Simulation summary

According to one-shot HSE06 on r²SCAN+rVV10 orbitals and geometries, an unsupported (110) nanosheet comprising 8 cationic layers of m-HfO2 (P21/c) (with 1 adsorbed NH3 per face in a 38 Å² surface unit cell) (remark: not checked against measurements; sensitive to the arrangement of H; the k-mesh can miss a band edge) has an ionisation energy (mean of both faces) of 5.54 eV. According to r²SCAN+rVV10, a free-standing (111) film of 3 cation layers cut from polar orthorhombic (Pca21) ZrO2 (polar axis c, with 4 H2O taken up on each face per 46 Å² cell) (remark: the same calculation in HSE06 missed its lab check; some molecules are loosely bound and turn easily; sensitive to the arrangement of H; the k-mesh can miss a band edge) has an ionisation energy (from the bulk band edge, polarization's positive face) of 5.59 eV and an ionisation energy (from the bulk band edge, polarization's negative face) of 6.09 eV.